DFT results

Task: estimate the r²SCAN result for Y3Ir2Cu in Pnma.
Answer: Y 4d contribution to N(EF) in states per eV per Y atom 0.48, Ir 5d contribution to N(EF) in states per eV per Ir atom 0.25 and Cu 3d contribution to N(EF) in states per eV per Cu atom 0.063

Task: estimate the r²SCAN result for monoclinic Zr₂RuGe₂ in C2/m.
Answer: Zr 4d contribution to N(EF) in states per eV per Zr atom 0.49, Ru 4d contribution to N(EF) in states per eV per Ru atom 0.51, Ge 4s contribution to N(EF) in states per eV per Ge atom 0.006 and Ge 4p contribution to N(EF) in states per eV per Ge atom 0.098

Task: estimate the r²SCAN result for Zr2Mn3Si in P63/mmc.
Answer: Zr 4d contribution to N(EF) in states per eV per Zr atom 0.57, Mn 3d contribution to N(EF) in states per eV per Mn atom 0.56 and Si 3p contribution to N(EF) in states per eV per Si atom 0.20

Task: estimate the r²SCAN result for tetragonal RhIrGaAl in P4mm.
Answer: Rh 4d contribution to N(EF) in states per eV per Rh atom 0.53, Ir 5d contribution to N(EF) in states per eV per Ir atom 0.34, Ga 4s contribution to N(EF) in states per eV per Ga atom 0.015, Ga 4p contribution to N(EF) in states per eV per Ga atom 0.13 and Al 3p contribution to N(EF) in states per eV per Al atom 0.13

Q: What does r²SCAN give for rhombohedral Sr₂Pd₆GaAs in R-3m?
A: The Sr 4d contribution to N(EF) in states per eV per Sr atom is 0.048, the Pd 4d contribution to N(EF) in states per eV per Pd atom is 0.11, the Ga 4s contribution to N(EF) in states per eV per Ga atom is 0.002, the Ga 4p contribution to N(EF) in states per eV per Ga atom is 0.043, the As 4s contribution to N(EF) in states per eV per As atom is 0.001 and the As 4p contribution to N(EF) in states per eV per As atom is 0.18.

Task: estimate the r²SCAN result for tetragonal TaNb₄Mn₅ in P4/mmm.
Answer: Ta 5d contribution to N(EF) in states per eV per Ta atom 0.14, Nb 4d contribution to N(EF) in states per eV per Nb atom 0.18 and Mn 3d contribution to N(EF) in states per eV per Mn atom 0.28

Q: What does r2SCAN+rVV10 give for orthorhombic LaBi₅ in Cmmm?
A: The La 5d contribution to N(EF) in states per eV per La atom is 0.41, the La 4f contribution to N(EF) in states per eV per La atom is 0.18, the Bi 6s contribution to N(EF) in states per eV per Bi atom is 0.028 and the Bi 6p contribution to N(EF) in states per eV per Bi atom is 0.45.

Task: estimate the r²SCAN result for monoclinic Ti₄AlSn in C2/m.
Answer: Ti 3d contribution to N(EF) in states per eV per Ti atom 0.74, Al 3p contribution to N(EF) in states per eV per Al atom 0.14, Sn 5s contribution to N(EF) in states per eV per Sn atom 0.009 and Sn 5p contribution to N(EF) in states per eV per Sn atom 0.12